Calculations on the reaction MoO2(acac)2 → C10H13MoO6* + H* (by C-H scission; MoO2(acac)2 = bis(acetylacetonato)dioxomolybdenum) at a full inhibitor layer of aniline (bound by aniline → C6H6N* + ½ H2; 2.7 per nm²) on bare W(110) (1.48 nm² cell) with optB88-vdW//r2SCAN+rVV10 (remark: not checked against measurements; a product has no bond to the surface, and might desorb) yield a ΔE_rxn (separated reactants → adsorbed products) of -1.36 eV.

With RPBE//r2SCAN+rVV10, we obtain for the reaction C4H11O3Si* + H2 → Si(nBu)(OH)3 + H* at a full inhibitor layer of butyltrihydroxysilane (bound by Si(nBu)(OH)3 → SiC4H11O3* + ½ H2; 5.1 per nm²) on clean Ru(0001) surface (1.57 nm² supercell) (remark: r2SCAN+rVV10 missed its lab check on layers' densities and losses) an Ea from the adsorbed state of 0.63 eV and an apparent barrier (transition state vs. separated reactants) of 0.99 eV.